With HSE06 hybrid DFT, we obtain for Tc on the Sn site (Tc_Sn) in rutile tin dioxide in P4_2/mnm (charge 0, spin 3/2, about D2h symmetry, nucleus: Sn with 6 O at 2.06 to 2.07 Å, 3.71 Å from the atom with the most spin, mean of 4 alike, the lower in isotropic coupling's size of 2 such) (remark: the isotropic part lacks core polarization) a Fermi contact term of the ¹¹⁹Sn hyperfine interaction of -28.7 MHz and an anisotropic ¹¹⁹Sn hyperfine coupling constant b (A∥ = a + 2b) of -1.70 MHz.